[r²SCAN] tetragonal copper(II) gallate (CuGa2O4) in I4_1/amd: V/N = 10.2 Å³ per atom
[r²SCAN] Na2ClF6 in P21/c: V/N = 13.8 Å³ per atom
[r²SCAN] tetragonal Zr2Ni9Zn in P4/mmm: V/N = 12.2 Å³ per atom
[r²SCAN+rVV10] CsKGeTeS2 in C2/m: V/N = 33.8 Å³ per atom
[r²SCAN] orthorhombic LaY2In in Imm2: V/N = 31.4 Å³ per atom
[r²SCAN] monoclinic Ca3Ag2Ge4 in C2/m: V/N = 22.1 Å³ per atom
[r²SCAN] LaMgNi2Ga2 in P-3m1: V/N = 18.0 Å³ per atom
[r²SCAN] Ba2Zn17 in R-3m: V/N = 17.5 Å³ per atom